Simulation summary

| Compound | Functional | Remark | Defect segregation energy with respect to bulk IrAl (negative = bound) [eV] |
|---|---|---|---|
| diffusion of the interstitial O along the Σ3 (112)[1-10] symmetric tilt grain boundary in CsCl-type IrAl | PBEsol | not checked against measurements | -1.64 |